DFT results

Calculations on RuTe₅ in Cmmm, #65 (at 1.5 GPa) with r2SCAN yield a near-Fermi-level density of states (DOS, window half-width ≈ 0.2 eV) of 0.589 states/eV per atom.
Calculations on PdMoHf₄ in P4/mmm, #123 (on the lattice of Ti4MoPd) with r2SCAN yield a near-Fermi-level density of states (DOS, window half-width ≈ 0.2 eV) of 0.873 states/eV per atom, an orientationally averaged unscreened plasma frequency of 5.287 eV, a basal-plane Drude plasma energy ħω_p of 5.685 eV, a Drude plasma frequency for light polarized along c of 4.384 eV, a ρ0λ averaged over transport directions of 8.230 10⁻¹⁶ Ω m² and a ρλ perpendicular to the c-axis of 7.017 10⁻¹⁶ Ω m².
Calculations on In₂AuPd₅ in I4/mmm, #139 with PBEsol (remark: doubtful: the average over energy may be far from the value at the Fermi level itself, and can even change the other way) yield a near-Fermi-level density of states (DOS, window half-width ≈ 0.2 eV) of 0.550 states/eV per atom.
With optB88-vdW, we obtain for SnNi₃N in Pm3̄m, #221 (-1.5% biaxial strain in the (111) plane) a near-Fermi-level density of states (DOS, window half-width ≈ 0.2 eV) of 0.804 states/eV per atom, an E_strained − E_unstrained of 2.374 meV atom⁻¹ and a mean biaxial stress (tension positive) of -2.524 GPa.
Calculations on Ba2CaAu in P4/mmm (on the lattice of Ba2SrAu) with WC yield a near-Fermi-level density of states (DOS, window half-width ≈ 0.2 eV) of 1.146 states/eV per atom and an average Fermi velocity of 3.077 10⁵ m/s.
Calculations on Ru3CdAl4 in Pmmm with HSE06 yield a near-Fermi-level density of states (DOS, window half-width ≈ 0.2 eV) of 0.240 states/eV per atom.
Calculations on Nb₂HfN in P4/nmm, #129 with optB88-vdW yield a near-Fermi-level density of states (DOS, window half-width ≈ 0.2 eV) of 0.835 states/eV per atom.
Calculations on ZnIr₃ in P6̄m2, #187 with PBEsol yield a near-Fermi-level density of states (DOS, window half-width ≈ 0.2 eV) of 0.920 states/eV per atom, an average Fermi velocity of 4.153 10⁵ m/s, a Voigt–Reuss–Hill shear modulus of 138.1 GPa, a VRH-averaged elastic modulus E of 359.5 GPa, an elastic stiffness c11 of 541.7 GPa and an elastic stiffness c12 of 180.9 GPa.
With HSE06, we obtain for ZnLaSi in Imma, #74 a near-Fermi-level density of states (DOS, window half-width ≈ 0.2 eV) of 0.389 states/eV per atom.
Calculations on ordered CaGa₁.₅Al₀.₅ in Cm, #8 with PBEsol yield a near-Fermi-level density of states (DOS, window half-width ≈ 0.2 eV) of 0.351 states/eV per atom, a Voigt–Reuss–Hill shear modulus of 36.85 GPa, a VRH-averaged elastic modulus E of 90.49 GPa, an orientationally averaged unscreened plasma frequency of 3.490 eV, a ρ0λ averaged over transport directions of 23.47 10⁻¹⁶ Ω m² and a Poisson's ratio (Voigt–Reuss–Hill average) of 0.228.
Calculations on Au₂Pt₃ in P3̄m1, #164 (+3% biaxial strain in the (11-20) plane) with PBEsol yield a near-Fermi-level density of states (DOS, window half-width ≈ 0.2 eV) of 0.952 states/eV per atom, an E_strained − E_unstrained of 28.03 meV atom⁻¹ and a mean biaxial stress (tension positive) of 9.473 GPa.
With LAK, we obtain for Sn₂RhIrMg₄ in P6̄m2, #187 a near-Fermi-level density of states (DOS, window half-width ≈ 0.2 eV) of 0.383 states/eV per atom.
With LDA (VWN), we obtain for AuF2 in Cmce (+2% uniaxial strain along [001]) a near-Fermi-level density of states (DOS, window half-width ≈ 0.2 eV) of 0.480 states/eV per atom.
Calculations on IrTlTe₂ in P3̄m1, #164 (on the lattice of KIrTe2) with LDA (VWN) yield a near-Fermi-level density of states (DOS, window half-width ≈ 0.2 eV) of 0.292 states/eV per atom and an average Fermi velocity of 4.202 10⁵ m/s.
Calculations on ScPtPdIn in F-43m with optB88-vdW yield a near-Fermi-level density of states (DOS, window half-width ≈ 0.2 eV) of 0.489 states/eV per atom and an average Fermi velocity of 6.519 10⁵ m/s.
With OFR2, we obtain for Ga₂In₂Ba in I4/mmm, #139 a near-Fermi-level density of states (DOS, window half-width ≈ 0.2 eV) of 0.222 states/eV per atom.
With r2SCAN, we obtain for In₄TaHf in P4/mmm, #123 (+1% biaxial strain in the (001) plane) a near-Fermi-level density of states (DOS, window half-width ≈ 0.2 eV) of 0.463 states/eV per atom, an E_strained − E_unstrained of 2.334 meV atom⁻¹ and a mean biaxial stress (tension positive) of 1.678 GPa.
With HSE06, we obtain for Al₄Pt₅Hf in P4/mmm, #123 a near-Fermi-level density of states (DOS, window half-width ≈ 0.2 eV) of 0.318 states/eV per atom.
With r2SCAN+SOC, we obtain for W₂Ta in Cmcm, #63 a near-Fermi-level density of states (DOS, window half-width ≈ 0.2 eV) of 0.412 states/eV per atom.
Calculations on AgCu in P63/mmc (on the lattice of SnCu) with vdW-DF3-opt2 yield a near-Fermi-level density of states (DOS, window half-width ≈ 0.2 eV) of 0.301 states/eV per atom and an average Fermi velocity of 7.974 10⁵ m/s.
With optB88-vdW, we obtain for Ga₂Hf₄CN in P3̄m1, #164 (on the lattice of Ti4Ga2CN) a near-Fermi-level density of states (DOS, window half-width ≈ 0.2 eV) of 0.310 states/eV per atom.
With optB88-vdW, we obtain for CuHfSi₂ in P4/nmm, #129 (-1.2% biaxial strain in the (001) plane) a near-Fermi-level density of states (DOS, window half-width ≈ 0.2 eV) of 0.375 states/eV per atom.
Calculations on IrPtGe in F-43m with HSE06 yield a near-Fermi-level density of states (DOS, window half-width ≈ 0.2 eV) of 0.257 states/eV per atom, an average Fermi velocity of 11.86 10⁵ m/s, a Voigt–Reuss–Hill shear modulus of 84.81 GPa, a VRH-averaged elastic modulus E of 227.2 GPa, an elastic stiffness c11 of 402.3 GPa and an elastic stiffness c12 of 152.6 GPa.
Calculations on MgSc3Ag2 in P4/mmm with TPSS yield a near-Fermi-level density of states (DOS, window half-width ≈ 0.2 eV) of 1.010 states/eV per atom.